Simulation summary

PBE0-D3(BJ)/SMD//B3LYP-D4 gives H₂PO₄⁻-mediated Si–N bond breaking in the Si(NH₂)₃-NHSiH₃ cluster model of silicon nitride in water (3 further explicit waters, etchant at 1 mol/L, associative path) (remark: this method missed its lab check; the change with temperature is unreliable; probably overstates the barrier, as another protonated group would leave first; ωB97M-V's Si-N barriers are far below those from measured etch rates) a per-bond log10 TST rate (rate in s⁻¹) for 1 M etchant at T = 80 °C of 5.8 and a per-bond log10 TST rate (rate in s⁻¹) for 1 M etchant at T = 160 °C of 6.1.

r2SCAN on r2SCAN+rVV10 geometries gives one CH4 molecule in amorphous SiO2 with one OH group to six Si (modelled as Si36O75H6) (at one cell's bottleneck, in a ring of 10 Si and 10 O atoms, centred 0.72 Å from the nearest atom of the undisturbed glass, closest contact H to H 1.77 Å) (remark: not checked against measurements; the glass is a bond-switching model) a permeation barrier (highest point on the lowest-barrier path through the glass, relative to the free gas) of 2.40 eV and an E_a for diffusion (highest transition state on the easiest route through the glass vs. the most stable site) of 2.48 eV.

DFT (r2SCAN) predicts that the RuAl (100) surface (Pm3̄m) (17.9 Å slab, relaxed in the 1×1 cell, cut between atomic planes 1.49 Å apart, with Ru outermost on one side and Al on the other, on the side cut with Ru outermost, for the outermost Ru atom) (remark: r2SCAN probably overstates the clean faces' magnetism) has a vertical shift from the bulk lattice site (positive towards the vacuum) of -0.09 angstrom, an in-plane displacement from the bulk position of 0.00 angstrom, a net Bader charge of -1.02 e, a shortest Ru-Al interatomic distance of 2.564 angstrom and an atomic moment μ_at of 1.07 μB.

ωB97M-V//r2SCAN+rVV10 with a CCSD(T) cluster correction predicts that the etch step (*Si)SiF3 + HF(g) → *SiH + SiF4(g) (HF breaking the last Si-Si back bond; once the site has reacted with 2 HF) on (2×1)-reconstructed Si(100) carrying one H on every dimer atom (1.18 nm² cell) (remark: not checked against measurements) has a ΔE_ads before reaction (negative if bound) of -0.24 eV, a reaction energy from the separated reactants to the separated products of -1.54 eV, an E(adsorbed products) − E(separated reactants) of -1.81 eV and an energy to desorb the gaseous product of 0.28 eV.

binary-encounter-Bethe (BEB) theory on Hartree-Fock orbitals with an ωB97M-V threshold gives gaseous SiOF (name: fluorooxosilicon) (remark: not checked against measurements) a total electron ionization cross section at 100 eV of 4.90 Å², a total electron ionization cross section at 200 eV of 4.20 Å², a total electron ionization cross section at 500 eV of 2.63 Å² and a total electron ionization cross section at 1000 eV of 1.64 Å².

PBE0-D3(BJ)//ωB97X-D3(BJ) predicts that the gas-phase dissociative electron attachment e⁻ + Co(O2CH) → Co⁻ + O2CH (remark: not checked against measurements) has a thermodynamic threshold energy at 0 K of 2.87 eV.

hybrid DFT (HSE06) gives Mn(Zn) in wurtzite ZnO (charge +2, spin 3/2, about Cs symmetry, nucleus: Zn with 4 O at 1.94 to 2.13 Å, 3.28 Å from the atom with the most spin, mean of 3 alike) (remark: the isotropic part lacks core polarization) a ⁶⁷Zn principal hyperfine coupling constant (smallest in magnitude) of 1.71 MHz, a zinc-67 hyperfine interaction along the principal axis of intermediate coupling strength of 1.82 MHz and a ⁶⁷Zn A-tensor principal value (largest by magnitude) of 2.36 MHz.

DFT (r2SCAN) gives an O atom (bonded to 2 In and 1 Zn at 1.93 to 2.10 Å) in amorphous In-Zn mixed oxide with a molar In-to-Zn ratio of 1:1 (defect-free, quenched sample 4) (remark: such values missed their lab check; a learned potential made the glass) a C_Q (e²qQ/h) of ¹⁷O of 4.87 MHz and an EFG asymmetry parameter η of 0.30.

rev-vdW-DF2 predicts that an ordered monolayer of the phosphonic acid C4H11O3P (R-PO(OH)2 → RPO3H* + ½ H2, R = butyl) on bare Cu(111) surface (remark: this kind of calculation missed its lab check) has a most favourable monolayer density in terms of energy per molecule (of 3.64, 4.55 and 5.21) of 4.55 molecules/nm².

r2SCAN+rVV10 on rev-vdW-DF2 geometries predicts that an ordered monolayer of the carboxylic acid C13H26O2 (R-COOH → RCOO* + ½ H2, R = dodecyl) on bare Au(111) surface (remark: this kind of calculation missed its lab check; without the herringbone reconstruction) has a most favourable monolayer density in terms of energy per molecule (of 3.92, 4.58 and 5.49) of 5.49 molecules/nm².

PBE0-D3(BJ)//ωB97X-D3(BJ) predicts that the gas-phase dissociative ionization e⁻ + SnMe3(OSiMe3) → SnMe2(OSiMe3) + CH3⁺ + 2 e⁻ (remark: not checked against measurements) has a thermodynamic threshold energy at 0 K of 12.86 eV.

rev-vdW-DF2 gives the band of the antisymmetric stretch of H bonded to two Si (one mode per cell) at the reacting site after the step Cl* + H* → HCl(g) (with both atoms from the first of two neighbouring top atoms that aren't dimerised (SiH-Cl and SiH-H); each site atom also has an outer H) on otherwise H-covered Ge(001)-2×1, with its top layer of Si (2.6 nm² cell) (remark: not checked against measurements; the product may have lower forms) a surface-normal component of the infrared intensity per cell of 1.4 km/mol.

PBEsol (partly with r2SCAN force constants) + T-matrix and Boltzmann transport gives Naᵢ in cubic BP (charge +1, no free-carrier scattering, 1e20 defects/cm³) (remark: the same calculation in r2SCAN missed its lab check on dopants that give free carriers) a decrease in the lattice contribution to the thermal conductivity at room temperature of 51 % and an extra thermal resistivity at room temperature of 2.1 m K/kW.

DFT-LDA gives AlN in the flat-layer P6_3/mmc-type hexagonal structure (planarity imposed), with Ca on 8.33% and Si on 8.33% of cation sites (clamped to the wurtzite phase's (0001) plane at +3% biaxial strain, one quasi-random Al40Ca4Si4N48 cell) (remark: not checked against measurements) an a-axis lattice parameter of 3.217 angstrom and a c-axis lattice parameter of 4.267 angstrom.

r2SCAN+rVV10//rev-vdW-DF2 gives SiO on the Ru/Si-terminated CsCl-type RuSi(110) surface (remark: the same calculation in rev-vdW-DF2 missed its lab check; a pose that displaces a surface atom is lower) an adsorption energy, with more negative values meaning stronger binding of -2.31 eV and an E_form (ref. H₂O(g), SiH₄(g), H₂(g)) of -0.56 eV.

hybrid DFT (HSE06) gives Mo(Al) in ScAl₇N₈ (Cm) (an ordered alloy, on the 2a site with 4 N neighbours at a mean 1.91 Å) a photoluminescence linewidth at room temperature for recombination of a valence-band hole with the defect in charge state 0 of 0.64 eV.

r2SCAN-D4//ωB97X-D3(BJ) predicts that gaseous MoCp(NO) (name: (cyclopentadienyl)(nitrosyl)molybdenum) (remark: a ground state's spin is unsure) has an electronic energy difference (singlet minus triplet) of 0.18 eV and an E_elec(S = 2) − E_elec(S = 1) of 0.44 eV.

LAK predicts that O interstitial in a TiN(001)/monoclinic HfO₂(010)/TiN(001) stack containing 7.5 additional O per nm² (2.4 Å inside the electrode from interface 1, 9.4×10¹³ per cm²) (remark: one site in one model; the defect moves or rebonds away from this site) has a Bader partial charge of O of -1.43 e.

LAK + Boltzmann transport with a constant mean free path gives V3CAs (Cmcm) (r2SCAN structure, axes a < c < b) (remark: not checked against measurements) a Δρ_⊥/ρ_0 (orbital, averaged over three axes, Bλ = 100 T·nm) of 2.1 %, a Δρ_⊥/ρ_0 (orbital, averaged over three axes, Bλ = 1000 T·nm) of 39 %, a relative resistivity change from orbital motion in a longitudinal magnetic field, averaged over three axes at Bℓ = 100 T nm of 0.98 % and a relative resistivity change from orbital motion in a longitudinal magnetic field, averaged over three axes at Bℓ = 1000 T nm of 17 %.

transition-state theory on ωB97M(2)//PBE0-D3(BJ) with Lindemann falloff predicts that the gas-phase reaction Al(CH3CH(CH2)CH3)2(EtCp) → AlH(CH3CH(CH2)CH3)(EtCp) + CH3C(CH2)CH3 (remark: the same calculation in ωB97M-V missed its lab check on main-group rates) has a log10 k(T, p) in s⁻¹ for T = 300 °C, p = 100 Pa, bath gas N₂ of -0.1.

r2SCAN-D4/SMD//B3LYP-D4 predicts that the aqueous cleavage of the Ge-Si bond of GeH2(OH)-SiH3 (a cluster model of SiGe) by F⁻ (3 further explicit waters, etchant at 1 mol/L, associative path) (remark: this method missed its lab check; no saddle was found, so a constrained structure stands in for it) has a Gibbs energy of activation Δ‡G for TS1 measured from the isolated reactants (formation of the Ge-F bond, 25 °C) of 63.1 kJ/mol and a Gibbs energy at 25 °C of the second transition state, where the germanium–silicon bond breaks, referenced to infinitely separated reactants of 133.5 kJ/mol.

DFT (r2SCAN) gives a Ge dangling bond back-bonded to three Ge atoms near the GeO₂/Ge(001) interface (0.9 Å into the Ge from interface 1, total charge 0, reaction: Ge• + HF → Ge-F + H) (remark: one path at one site in one model; a route with other bond changes is lower; may include a change elsewhere in the stack; the end is hardly a minimum; not checked against measurements) an activation energy of the reverse reaction of 0.01 eV.

r2SCAN+rVV10//rev-vdW-DF2 gives the reaction RuCp2* → Ru(cyclo[CCHCHCHCH])(Cp)* + H* on Ru(0001) precovered with 3.8 NH per nm² (1.59 nm² cell) (remark: the same calculation in rev-vdW-DF2 missed its lab check on clean surfaces' barriers; it binds differently on the clean surface) an E_TS(covered) − E_TS(clean), both relative to the gas phase of 0.60 eV.

HSE06 on r2SCAN geometries gives a Zn atom (bonded to 4 O at 1.94 to 2.02 Å) in amorphous InGaZnO₄ generated with a cooling rate of 270 K/ps (defect-free, quenched sample 6) (remark: such values missed their lab check; a learned potential made the glass; the sign means little, as η is near 1) an electric quadrupole interaction constant C_Q(⁶⁷Zn) of -19.1 MHz.